Computed values

A defect pair of a Ti dopant on a Hf site and a vacancy on the O sublattice in orthorhombic hafnium dioxide (HfO2) (Pca21, No. 29) (charge +1, spin 1/2, on the O site with 4 Hf at a mean 2.18 Å, about C1 symmetry, nucleus: Hf with 7 O at 2.09 to 2.24 Å, 3.69 Å from the atom with the most spin) was studied in PBEsol on HSE06 geometries (remark: hardly checked against measurements for such a metal; the electron may be partly the host's own; the isotropic part lacks core polarization), where its ¹⁷⁷Hf Fermi contact hyperfine interaction equals 12.6 MHz and its dipolar ¹⁷⁷Hf hyperfine coupling constant T (A∥ = a_iso + 2T) equals 0.52 MHz.